DFT results

Compound	Symmetry	System	Theory	Strain energy Es [meV per atom]	⟨σ∥⟩ (tension positive) [GPa]
Al4PSbAs2	I-4	+2.4% biaxial strain in the (001) plane, other dimensions held	PET-OMAD-S (machine-learned potential)	12.02	3.236